Calculated properties

formula	symmetry	method	density [g/cm3]	formation energy ΔEcp relative to the most competing phases [meV/atom]
NdNiSb	F-43m	r2SCAN	7.90	27